Relaxed structures from a DFT study of Ti on Ga's site at the threading edge (a-type) dislocation in GaN (P63mc)

They can include metastable forms and reference structures, such as a clean host or a free molecule. Learned potentials proposed many of the starting structures, and made any amorphous part.

The defect in the dipole's cell (Ga339N340Ti, net moment 1 μB), relaxed in r2SCAN:
680
Lattice="27.1075 0 -0.0001 1.6682 27.6389 -0.0003 0 0 10.3674" pbc="T T T"
Ga 19.432 0.19 0.002
Ga 16.036 0.355 0.006
Ga 12.646 0.546 0.002
Ga 5.899 0.695 -0.001
Ga 9.261 0.704 0.001
Ga 14.449 3.114 -0.001
Ga 7.588 3.467 -0.001
Ga 21.16 8.383 -0.001
Ga 18.038 8.451 -0.001
Ga 19.645 11.196 0.001
Ga 22.713 11.155 0
Ga 16.616 11.346 0
Ga 21.19 13.928 0.001
Ga 24.237 13.948 -0.001
Ga 18.185 14.093 0.002
Ga 19.739 16.797 0.008
Ga 16.784 17.069 0.003
Ga 13.783 17.259 0.002
Ga 10.733 17.383 0
Ga 18.463 19.806 0.018
Ga 15.431 19.989 0.007
Ga 12.337 20.117 0.003
Ga 9.206 20.175 -0.001
Ga 17.332 22.65 0.008
Ga 14.086 22.808 0.003
Ga 10.844 22.899 0
Ga 22.769 25.038 0.007
Ga 19.277 25.248 0.013
Ga 15.897 25.423 0.004
Ga 9.239 25.637 -0.001
Ga 12.552 25.578 0.001
Ga 21.341 19.3 0.119
Ga 20.469 22.556 0.118
N 21.16 8.389 1.948
N 24.295 8.408 1.947
N 18.037 8.461 1.949
N 27.408 8.522 1.945
N 14.95 8.611 1.947
N 3.339 8.738 1.937
N 11.938 8.823 1.934
N 6.167 9.147 1.892
N 9.124 9.206 1.884
N 19.652 11.214 1.942
N 22.712 11.17 1.94
N 25.766 11.253 1.938
N 16.626 11.371 1.944
N 1.661 11.463 1.936
N 13.633 11.571 1.938
N 4.594 11.777 1.922
N 10.699 11.843 1.921
N 7.639 11.93 1.916
N 21.197 13.955 1.933
N 24.224 13.972 1.93
N 18.205 14.13 1.941
N 27.208 14.189 1.932
N 15.219 14.333 1.941
N 3.065 14.465 1.931
N 12.239 14.545 1.935
N 6.104 14.633 1.93
N 9.188 14.657 1.931
N 22.723 16.666 1.913
N 19.774 16.875 1.938
N 25.665 16.895 1.921
N 16.799 17.094 1.943
N 1.521 17.179 1.933
N 13.795 17.278 1.943
N 4.56 17.351 1.935
N 7.646 17.421 1.938
N 10.738 17.395 1.94
N 21.414 19.634 1.938
N 24.1 19.59 1.917
N 18.469 19.833 1.944
N 26.993 19.881 1.921
N 15.431 20.003 1.948
N 2.946 20.056 1.935
N 12.337 20.123 1.947
N 6.065 20.154 1.942
N 9.206 20.177 1.945
N 24.794 22.404 1.933
N 28.165 22.664 1.944
N 4.345 22.821 1.949
N 19.434 0.157 1.971
N 22.78 0.152 1.967
N 16.043 0.317 1.97
N 26.184 0.301 1.962
N 2.493 0.496 1.962
N 12.647 0.515 1.967
N 5.896 0.672 1.968
N 9.259 0.683 1.97
N 17.809 2.933 1.964
N 21.12 2.875 1.962
N 24.436 2.911 1.961
N 0.702 3.047 1.961
N 14.45 3.085 1.965
N 4.121 3.246 1.966
N 11.044 3.286 1.968
N 7.586 3.457 1.981
N 19.513 5.635 1.957
N 22.763 5.618 1.956
N 16.25 5.73 1.959
N 26.035 5.681 1.957
N 2.252 5.832 1.961
N 12.938 5.898 1.962
N 5.67 6.104 1.973
N 9.524 6.174 1.972
N 20.707 22.402 1.97
N 17.357 22.63 1.958
N 14.086 22.797 1.958
N 7.601 22.898 1.952
N 10.842 22.89 1.955
N 22.771 24.998 1.981
N 19.297 25.188 1.977
N 26.236 25.186 1.96
N 2.549 25.4 1.956
N 15.899 25.393 1.966
N 5.914 25.56 1.959
N 9.236 25.618 1.962
N 12.551 25.558 1.963
Ti 23.233 21.219 2.493
Ga 19.453 2.014 2.593
Ga 22.779 2.009 2.591
Ga 26.149 2.143 2.59
Ga 16.096 2.159 2.595
Ga 2.45 2.333 2.593
Ga 12.706 2.356 2.596
Ga 5.884 2.527 2.598
Ga 9.289 2.542 2.598
Ga 21.132 4.721 2.591
Ga 17.859 4.778 2.591
Ga 24.41 4.755 2.59
Ga 0.623 4.883 2.591
Ga 14.552 4.923 2.591
Ga 4.015 5.079 2.597
Ga 11.167 5.125 2.595
Ga 7.573 5.318 2.635
Ga 19.576 7.478 2.593
Ga 22.733 7.459 2.592
Ga 25.89 7.519 2.592
Ga 16.44 7.57 2.593
Ga 1.906 7.655 2.593
Ga 13.35 7.721 2.593
Ga 4.938 7.868 2.594
Ga 10.351 7.928 2.591
Ga 21.17 10.224 2.593
Ga 24.262 10.241 2.592
Ga 18.093 10.3 2.594
Ga 27.331 10.358 2.591
Ga 15.061 10.455 2.592
Ga 3.234 10.577 2.587
Ga 12.069 10.662 2.587
Ga 6.153 10.942 2.587
Ga 9.151 10.988 2.585
Ga 19.655 13.041 2.594
Ga 22.714 12.992 2.592
Ga 25.773 13.077 2.589
Ga 16.65 13.213 2.592
Ga 1.664 13.3 2.585
Ga 13.662 13.414 2.589
Ga 4.628 13.59 2.587
Ga 7.652 13.728 2.588
Ga 10.687 13.651 2.589
Ga 21.19 15.761 2.594
Ga 24.252 15.776 2.59
Ga 18.218 15.968 2.595
Ga 27.229 16.018 2.582
Ga 15.24 16.177 2.592
Ga 3.089 16.292 2.586
Ga 6.121 16.45 2.588
Ga 12.236 16.371 2.591
Ga 9.187 16.474 2.59
Ga 22.708 18.426 2.604
Ga 19.865 18.719 2.609
Ga 25.646 18.706 2.581
Ga 16.893 18.937 2.596
Ga 1.473 19.013 2.582
Ga 13.85 19.113 2.593
Ga 4.532 19.179 2.586
Ga 7.642 19.248 2.588
Ga 10.759 19.224 2.591
Ga 18.959 21.626 2.587
Ga 26.586 21.674 2.569
Ga 15.67 21.827 2.59
Ga 2.751 21.877 2.577
Ga 5.995 21.983 2.584
Ga 9.22 22.008 2.588
Ga 12.438 21.954 2.589
Ga 20.969 24.197 2.613
Ga 24.563 24.253 2.585
Ga 17.538 24.453 2.596
Ga 28.006 24.486 2.581
Ga 14.185 24.63 2.592
Ga 4.27 24.652 2.585
Ga 7.588 24.734 2.588
Ga 10.88 24.726 2.59
Ga 22.769 26.885 2.593
Ga 19.369 27.027 2.598
Ga 26.182 27.033 2.587
Ga 2.495 27.233 2.588
Ga 15.969 27.229 2.595
Ga 5.895 27.401 2.59
Ga 12.589 27.402 2.593
Ga 9.248 27.464 2.592
Ga 7.663 8.442 2.716
N 23.626 21.239 4.271
N 21.133 4.733 4.549
N 24.409 4.772 4.548
N 0.619 4.907 4.549
N 19.58 7.476 4.54
N 22.733 7.459 4.54
N 25.884 7.519 4.537
N 1.89 7.65 4.532
N 16.45 7.563 4.538
N 13.373 7.706 4.532
N 4.909 7.846 4.523
N 10.391 7.899 4.519
N 7.671 8.149 4.51
N 21.17 10.214 4.535
N 24.266 10.233 4.533
N 18.089 10.284 4.535
N 27.338 10.345 4.531
N 15.056 10.433 4.534
N 3.246 10.557 4.527
N 12.063 10.64 4.526
N 6.172 10.897 4.506
N 9.14 10.948 4.501
N 19.646 13.022 4.531
N 22.717 12.98 4.528
N 25.783 13.066 4.526
N 16.634 13.185 4.533
N 1.684 13.278 4.526
N 13.646 13.389 4.531
N 4.647 13.564 4.52
N 10.673 13.627 4.521
N 7.655 13.706 4.516
N 21.182 15.742 4.52
N 24.245 15.776 4.517
N 18.197 15.93 4.531
N 27.242 15.996 4.52
N 15.222 16.149 4.535
N 3.103 16.27 4.525
N 6.127 16.434 4.526
N 12.223 16.351 4.531
N 9.183 16.459 4.528
N 22.665 18.454 4.508
N 19.8 18.645 4.524
N 25.64 18.683 4.502
N 16.864 18.905 4.537
N 1.475 18.993 4.524
N 13.837 19.096 4.539
N 4.534 19.168 4.531
N 7.64 19.241 4.534
N 10.752 19.214 4.537
N 18.841 21.617 4.538
N 26.632 21.687 4.533
N 2.76 21.883 4.538
N 5.995 21.989 4.542
N 9.217 22.013 4.544
N 12.431 21.957 4.547
N 28.009 24.52 4.547
N 4.271 24.676 4.548
N 19.453 2.033 4.558
N 22.782 2.029 4.556
N 16.098 2.182 4.557
N 26.152 2.176 4.552
N 2.451 2.369 4.556
N 12.706 2.386 4.56
N 5.886 2.552 4.567
N 9.287 2.565 4.568
N 17.863 4.791 4.55
N 14.56 4.94 4.551
N 4.012 5.108 4.559
N 11.173 5.149 4.559
N 7.579 5.33 4.592
N 15.645 21.828 4.551
N 20.981 24.187 4.577
N 24.574 24.284 4.555
N 17.536 24.482 4.563
N 10.878 24.743 4.553
N 14.183 24.651 4.556
N 7.588 24.752 4.55
N 22.769 26.897 4.567
N 19.373 27.044 4.564
N 26.188 27.072 4.553
N 2.499 27.271 4.552
N 15.967 27.261 4.559
N 5.898 27.43 4.555
N 12.587 27.428 4.559
N 9.248 27.487 4.558
Ga 24.069 19.549 5.131
Ga 24.886 22.446 5.128
Ga 19.429 0.179 5.185
Ga 22.78 0.177 5.182
Ga 16.044 0.341 5.187
Ga 26.189 0.341 5.181
Ga 2.497 0.533 5.182
Ga 12.647 0.545 5.186
Ga 5.899 0.696 5.183
Ga 9.261 0.705 5.184
Ga 21.119 2.893 5.181
Ga 24.437 2.935 5.18
Ga 17.807 2.953 5.183
Ga 0.703 3.081 5.18
Ga 14.452 3.11 5.182
Ga 4.123 3.281 5.181
Ga 11.045 3.319 5.181
Ga 7.588 3.468 5.183
Ga 19.514 5.643 5.18
Ga 22.761 5.627 5.18
Ga 16.255 5.737 5.178
Ga 26.031 5.694 5.178
Ga 2.247 5.847 5.174
Ga 12.946 5.907 5.172
Ga 5.674 6.128 5.17
Ga 9.521 6.206 5.168
Ga 21.16 8.384 5.183
Ga 24.293 8.403 5.182
Ga 18.038 8.451 5.183
Ga 27.405 8.512 5.181
Ga 14.957 8.593 5.182
Ga 3.334 8.719 5.181
Ga 11.951 8.8 5.179
Ga 6.206 9.09 5.162
Ga 9.101 9.151 5.156
Ga 19.646 11.199 5.185
Ga 22.713 11.159 5.184
Ga 25.773 11.241 5.182
Ga 16.617 11.348 5.183
Ga 1.674 11.442 5.179
Ga 13.626 11.547 5.18
Ga 4.618 11.748 5.174
Ga 10.683 11.814 5.175
Ga 7.644 11.905 5.173
Ga 21.19 13.94 5.186
Ga 24.228 13.965 5.182
Ga 18.188 14.101 5.184
Ga 27.226 14.166 5.178
Ga 15.204 14.307 5.182
Ga 3.087 14.441 5.177
Ga 12.224 14.522 5.181
Ga 6.115 14.615 5.178
Ga 9.184 14.641 5.179
Ga 22.699 16.675 5.185
Ga 19.75 16.835 5.19
Ga 25.675 16.87 5.177
Ga 16.784 17.066 5.187
Ga 1.535 17.155 5.176
Ga 4.569 17.336 5.179
Ga 13.783 17.258 5.185
Ga 7.648 17.411 5.181
Ga 10.733 17.382 5.183
Ga 18.441 19.806 5.192
Ga 26.99 19.863 5.172
Ga 2.945 20.049 5.177
Ga 15.422 19.991 5.189
Ga 12.333 20.117 5.186
Ga 6.065 20.152 5.18
Ga 9.205 20.174 5.183
Ga 17.322 22.648 5.197
Ga 28.188 22.688 5.167
Ga 4.35 22.837 5.177
Ga 14.078 22.809 5.186
Ga 7.602 22.91 5.181
Ga 10.841 22.9 5.183
Ga 22.752 25.013 5.193
Ga 19.302 25.192 5.202
Ga 26.247 25.233 5.18
Ga 2.554 25.436 5.179
Ga 15.899 25.422 5.189
Ga 5.917 25.585 5.181
Ga 9.238 25.637 5.183
Ga 12.551 25.579 5.185
Ga 21.294 19.584 5.281
Ga 20.563 22.338 5.276
N 26.186 0.304 7.145
N 2.494 0.497 7.146
N 17.808 2.935 7.148
N 21.12 2.877 7.145
N 24.436 2.911 7.145
N 0.702 3.049 7.145
N 14.447 3.089 7.147
N 4.122 3.247 7.15
N 19.513 5.636 7.141
N 22.763 5.618 7.14
N 16.25 5.73 7.143
N 26.035 5.681 7.141
N 2.253 5.833 7.145
N 12.937 5.899 7.146
N 21.161 8.389 7.132
N 24.295 8.407 7.13
N 18.036 8.46 7.132
N 27.408 8.521 7.128
N 14.95 8.61 7.13
N 3.339 8.738 7.121
N 11.938 8.823 7.118
N 6.168 9.146 7.075
N 9.123 9.206 7.068
N 19.651 11.211 7.126
N 22.712 11.169 7.124
N 25.766 11.251 7.121
N 16.624 11.367 7.127
N 1.662 11.462 7.12
N 13.632 11.57 7.122
N 4.594 11.776 7.106
N 10.698 11.842 7.104
N 7.638 11.93 7.1
N 21.194 13.951 7.117
N 24.225 13.97 7.112
N 18.198 14.119 7.124
N 27.209 14.187 7.116
N 15.216 14.331 7.125
N 3.066 14.464 7.115
N 12.237 14.545 7.119
N 6.104 14.632 7.113
N 9.187 14.657 7.115
N 22.719 16.654 7.098
N 19.754 16.849 7.122
N 25.669 16.891 7.108
N 16.79 17.091 7.129
N 1.523 17.177 7.115
N 13.789 17.277 7.126
N 4.561 17.351 7.119
N 7.646 17.421 7.121
N 10.736 17.395 7.124
N 24.101 19.557 7.051
N 18.441 19.834 7.13
N 27.004 19.88 7.109
N 15.417 20.003 7.131
N 2.95 20.057 7.119
N 12.331 20.124 7.131
N 6.066 20.154 7.125
N 9.204 20.177 7.129
N 24.843 22.434 7.101
N 20.552 22.466 7.148
N 28.183 22.673 7.125
N 4.349 22.823 7.132
N 14.073 22.8 7.142
N 7.601 22.899 7.136
N 10.838 22.891 7.139
N 26.241 25.193 7.145
N 2.552 25.403 7.14
N 5.915 25.561 7.142
N 9.235 25.619 7.145
N 12.549 25.56 7.147
N 19.432 0.163 7.154
N 22.779 0.152 7.151
N 16.036 0.328 7.151
N 12.645 0.517 7.151
N 5.896 0.673 7.152
N 9.258 0.684 7.154
N 11.043 3.287 7.152
N 7.585 3.457 7.164
N 5.67 6.104 7.157
N 9.523 6.174 7.155
N 21.359 19.591 7.156
N 17.323 22.632 7.153
N 22.761 24.998 7.166
N 19.279 25.217 7.162
N 15.893 25.399 7.15
Ga 22.69 18.444 7.729
Ga 19.454 2.018 7.775
Ga 22.779 2.009 7.773
Ga 26.15 2.144 7.774
Ga 16.093 2.165 7.777
Ga 2.45 2.334 7.777
Ga 12.705 2.358 7.779
Ga 5.884 2.528 7.781
Ga 9.288 2.543 7.782
Ga 21.132 4.722 7.775
Ga 17.859 4.78 7.775
Ga 24.41 4.755 7.774
Ga 0.624 4.883 7.775
Ga 14.55 4.925 7.775
Ga 4.015 5.079 7.781
Ga 11.166 5.126 7.779
Ga 7.573 5.318 7.819
Ga 19.576 7.478 7.777
Ga 22.734 7.459 7.776
Ga 25.89 7.519 7.775
Ga 16.44 7.57 7.777
Ga 1.906 7.655 7.777
Ga 13.349 7.721 7.777
Ga 4.938 7.868 7.778
Ga 10.351 7.928 7.775
Ga 21.17 10.223 7.776
Ga 24.263 10.241 7.775
Ga 18.092 10.298 7.777
Ga 27.332 10.357 7.774
Ga 15.06 10.453 7.776
Ga 3.234 10.576 7.771
Ga 12.068 10.661 7.771
Ga 6.153 10.942 7.771
Ga 9.151 10.988 7.769
Ga 19.652 13.038 7.776
Ga 22.714 12.991 7.773
Ga 25.774 13.076 7.771
Ga 16.645 13.207 7.775
Ga 1.665 13.299 7.769
Ga 13.66 13.413 7.772
Ga 4.628 13.589 7.771
Ga 7.652 13.727 7.771
Ga 10.686 13.65 7.773
Ga 21.186 15.76 7.771
Ga 24.249 15.776 7.767
Ga 18.205 15.955 7.772
Ga 27.231 16.016 7.767
Ga 15.233 16.175 7.775
Ga 3.09 16.29 7.769
Ga 6.121 16.449 7.772
Ga 12.233 16.37 7.775
Ga 9.186 16.473 7.773
Ga 19.842 18.695 7.76
Ga 25.64 18.706 7.755
Ga 16.88 18.936 7.777
Ga 1.478 19.009 7.766
Ga 13.843 19.111 7.776
Ga 4.534 19.178 7.769
Ga 7.641 19.248 7.772
Ga 10.756 19.223 7.774
Ga 18.939 21.634 7.755
Ga 26.628 21.68 7.752
Ga 15.655 21.828 7.77
Ga 2.76 21.878 7.763
Ga 5.996 21.983 7.768
Ga 9.218 22.008 7.772
Ga 12.433 21.954 7.773
Ga 20.941 24.196 7.762
Ga 24.559 24.262 7.76
Ga 17.537 24.457 7.769
Ga 28.01 24.493 7.766
Ga 14.183 24.632 7.774
Ga 4.271 24.653 7.768
Ga 7.588 24.734 7.772
Ga 10.879 24.727 7.774
Ga 22.765 26.884 7.772
Ga 19.361 27.043 7.773
Ga 26.184 27.037 7.771
Ga 2.497 27.235 7.772
Ga 15.967 27.233 7.777
Ga 5.896 27.402 7.774
Ga 12.588 27.404 7.776
Ga 9.247 27.465 7.776
Ga 7.663 8.441 7.899
Ga 23.548 21.19 7.852
N 19.454 2.04 9.741
N 22.783 2.033 9.739
N 16.095 2.191 9.74
N 26.153 2.177 9.736
N 2.452 2.368 9.74
N 12.705 2.386 9.744
N 21.134 4.735 9.733
N 17.862 4.794 9.734
N 24.41 4.773 9.732
N 0.62 4.907 9.733
N 14.558 4.942 9.735
N 4.012 5.108 9.742
N 11.172 5.149 9.743
N 19.579 7.476 9.724
N 22.733 7.46 9.723
N 25.885 7.519 9.721
N 1.891 7.649 9.716
N 16.45 7.563 9.722
N 13.373 7.707 9.716
N 4.909 7.845 9.707
N 10.391 7.9 9.703
N 7.671 8.149 9.694
N 21.169 10.213 9.719
N 24.267 10.231 9.717
N 18.088 10.283 9.719
N 27.341 10.342 9.714
N 15.055 10.432 9.718
N 3.247 10.557 9.711
N 12.063 10.641 9.71
N 6.172 10.897 9.689
N 9.14 10.948 9.685
N 19.644 13.018 9.714
N 22.719 12.976 9.711
N 25.791 13.058 9.709
N 16.632 13.182 9.717
N 1.685 13.278 9.71
N 13.646 13.39 9.715
N 4.648 13.564 9.703
N 10.673 13.627 9.705
N 7.655 13.706 9.7
N 21.185 15.732 9.704
N 24.269 15.752 9.697
N 18.187 15.922 9.713
N 27.246 15.998 9.705
N 15.223 16.152 9.719
N 3.104 16.271 9.708
N 6.128 16.434 9.709
N 12.223 16.351 9.715
N 9.183 16.459 9.711
N 22.737 18.394 9.66
N 19.796 18.626 9.703
N 25.636 18.693 9.689
N 16.883 18.914 9.724
N 1.475 18.994 9.709
N 13.844 19.097 9.724
N 4.534 19.169 9.715
N 7.641 19.241 9.718
N 10.755 19.215 9.721
N 23.436 21.277 9.731
N 18.923 21.622 9.744
N 26.609 21.692 9.717
N 15.664 21.826 9.736
N 2.753 21.884 9.724
N 5.994 21.99 9.726
N 9.219 22.013 9.729
N 12.438 21.957 9.732
N 20.972 24.259 9.748
N 24.57 24.297 9.734
N 17.54 24.484 9.743
N 28.007 24.52 9.731
N 14.185 24.65 9.74
N 4.27 24.676 9.732
N 10.88 24.742 9.736
N 7.588 24.751 9.734
N 22.77 26.912 9.748
N 19.367 27.075 9.744
N 26.189 27.074 9.737
N 2.499 27.27 9.736
N 15.967 27.263 9.743
N 5.898 27.429 9.739
N 12.587 27.427 9.743
N 9.248 27.486 9.742
N 5.886 2.552 9.75
N 9.287 2.565 9.752
N 7.579 5.329 9.776
Ga 6.206 9.09 10.345
Ga 9.101 9.151 10.34
Ga 24.071 19.561 10.335
Ga 24.84 22.456 10.335
Ga 22.783 0.183 10.364
Ga 26.19 0.342 10.365
Ga 2.497 0.532 10.366
Ga 21.12 2.896 10.365
Ga 24.439 2.937 10.364
Ga 17.807 2.957 10.366
Ga 0.703 3.081 10.364
Ga 4.124 3.281 10.365
Ga 11.044 3.319 10.365
Ga 19.514 5.644 10.364
Ga 22.762 5.628 10.364
Ga 16.254 5.738 10.362
Ga 26.031 5.694 10.361
Ga 2.248 5.847 10.358
Ga 12.945 5.908 10.356
Ga 5.674 6.128 10.354
Ga 9.52 6.206 10.351
Ga 24.294 8.402 10.365
Ga 27.406 8.511 10.365
Ga 14.956 8.593 10.366
Ga 3.335 8.719 10.364
Ga 11.95 8.8 10.362
Ga 25.776 11.235 10.366
Ga 1.675 11.442 10.362
Ga 13.626 11.548 10.363
Ga 4.618 11.748 10.358
Ga 10.683 11.815 10.358
Ga 7.644 11.906 10.356
Ga 27.227 14.167 10.361
Ga 15.204 14.308 10.366
Ga 3.088 14.441 10.361
Ga 12.224 14.523 10.365
Ga 6.116 14.616 10.361
Ga 9.184 14.641 10.363
Ga 22.727 16.625 10.36
Ga 25.679 16.874 10.356
Ga 1.537 17.156 10.36
Ga 4.57 17.337 10.363
Ga 7.649 17.412 10.365
Ga 26.99 19.869 10.351
Ga 2.944 20.049 10.361
Ga 6.065 20.152 10.364
Ga 28.174 22.687 10.355
Ga 4.347 22.837 10.361
Ga 7.602 22.91 10.365
Ga 26.243 25.233 10.36
Ga 2.552 25.435 10.363
Ga 5.917 25.584 10.364
